Computed values

According to HSE, HfPdAgAl (space group F-43m) has a N(E) within ~0.2 eV of E_F of 0.315 states/eV per atom, an average Fermi velocity of 6.146 10⁵ m/s, a G_VRH of 30.52 GPa, an E_VRH of 85.55 GPa, a c11 of 160.7 GPa and a c12 of 137.2 GPa. According to WC, AlRu₃Sc₂ (space group Cmmm, No. 65) has a N(E) within ~0.2 eV of E_F of 0.899 states/eV per atom.